Simulation summary

Calculations on Sb substituting for P in PH4I (space group P4/nmm) (1 in 8) with r²SCAN+D3(BJ) yield a substitution energy of 1.87 eV.
With optPBE-vdW, we obtain for Cd4AtCl7 (space group P1) (remark: doubtful: it includes the strain energy of another functional's geometry) a formation enthalpy of -1.12 eV/atom.